First-principles data

crystal & space group & case & theory & quadrupole splitting (Au) [mm/s] & field gradient Vzz (Au) [×10²¹ V/m²] & field gradient's asymmetry (Au) \\
\hline
cubic LaAu$_{4}$As & F-43m, #216 & 197Au Mössbauer spectroscopy & r2SCAN meta-GGA & -2.77 & -26.1 & 0.00 \\